Within vdW-DF3-opt2, TiNb11 (space group Immm) (at 8 GPa) is found to have a density of electronic states g(E) within roughly 0.4 eV on either side of the Fermi level of 1.406 states/eV per atom.